DFT results

crystal & space group & functional & result \\
\hline
rhombohedral InCsH & R$\bar{3}$m, no. 166 & r²SCAN+rVV10 & states at the Fermi level per eV per atom of its element (In 5s) 0.00; states at the Fermi level per eV per atom of its element (In 5p) 0.057; states at the Fermi level per eV per atom of its element (H 1s) 0.00 \\
Zr5NbRh4 & P4/mmm & r2SCAN & states at the Fermi level per eV per atom of its element (Zr 4d) 0.73; states at the Fermi level per eV per atom of its element (Nb 4d) 1.29; states at the Fermi level per eV per atom of its element (Rh 4d) 0.48 \\
orthorhombic InSc$_5$ & Amm2, no. 38 & r2SCAN & states at the Fermi level per eV per atom of its element (Sc 3d) 0.91; states at the Fermi level per eV per atom of its element (In 5s) 0.016; states at the Fermi level per eV per atom of its element (In 5p) 0.28 \\
hexagonal Al$_3$IrY$_2$ & P6$_3$/mmc, no. 194 & r2SCAN & states at the Fermi level per eV per atom of its element (Y 4d) 0.46; states at the Fermi level per eV per atom of its element (Ir 5d) 0.28; states at the Fermi level per eV per atom of its element (Al 3p) 0.16 \\
monoclinic ZrHfY$_2$As$_4$ & P2/m, no. 10 & r2SCAN & states at the Fermi level per eV per atom of its element (Y 4d) 0.38; states at the Fermi level per eV per atom of its element (Hf 5d) 0.79; states at the Fermi level per eV per atom of its element (Zr 4d) 1.11; states at the Fermi level per eV per atom of its element (As 4s) 0.007; states at the Fermi level per eV per atom of its element (As 4p) 0.11 \\
monoclinic SnRh$_2$La$_6$ & C2/m, no. 12 & r2SCAN & states at the Fermi level per eV per atom of its element (La 5d) 0.86; states at the Fermi level per eV per atom of its element (La 4f) 0.11; states at the Fermi level per eV per atom of its element (Rh 4d) 0.21; states at the Fermi level per eV per atom of its element (Sn 5s) 0.018; states at the Fermi level per eV per atom of its element (Sn 5p) 0.29 \\
La8GaGe5 & I-4 & r2SCAN & states at the Fermi level per eV per atom of its element (La 5d) 0.45; states at the Fermi level per eV per atom of its element (La 4f) 0.065; states at the Fermi level per eV per atom of its element (Ga 4s) 0.009; states at the Fermi level per eV per atom of its element (Ga 4p) 1.61; states at the Fermi level per eV per atom of its element (Ge 4s) 0.011; states at the Fermi level per eV per atom of its element (Ge 4p) 0.31 \\
hexagonal IrSc$_3$Y$_3$Si$_2$ & P$\bar{6}$2m, no. 189 & r2SCAN & states at the Fermi level per eV per atom of its element (Y 4d) 0.73; states at the Fermi level per eV per atom of its element (Sc 3d) 0.87; states at the Fermi level per eV per atom of its element (Ir 5d) 0.34; states at the Fermi level per eV per atom of its element (Si 3p) 0.14 \\
Y2Mn4Cu3C3 & C2/c & r2SCAN & states at the Fermi level per eV per atom of its element (Y 4d) 0.51; states at the Fermi level per eV per atom of its element (Mn 3d) 0.81; states at the Fermi level per eV per atom of its element (Cu 3d) 0.11; states at the Fermi level per eV per atom of its element (C 2p) 0.17 \\
La2CoRuGe2 & P-4m2 & r2SCAN & states at the Fermi level per eV per atom of its element (La 5d) 0.65; states at the Fermi level per eV per atom of its element (La 4f) 0.058; states at the Fermi level per eV per atom of its element (Co 3d) 0.28; states at the Fermi level per eV per atom of its element (Ru 4d) 0.44; states at the Fermi level per eV per atom of its element (Ge 4s) 0.007; states at the Fermi level per eV per atom of its element (Ge 4p) 0.24 \\
monoclinic Ca$_3$Ge$_2$N$_2$ & P2$_1$/m, no. 11 & r2SCAN & states at the Fermi level per eV per atom of its element (Ca 3d) 0.090; states at the Fermi level per eV per atom of its element (Ge 4s) 0.010; states at the Fermi level per eV per atom of its element (Ge 4p) 0.21; states at the Fermi level per eV per atom of its element (N 2p) 0.074 \\
Co2ZrAl & Fm-3m & r2SCAN & states at the Fermi level per eV per atom of its element (Co 3d) 0.22; states at the Fermi level per eV per atom of its element (Zr 4d) 0.22; states at the Fermi level per eV per atom of its element (Al 3p) 0.19 \\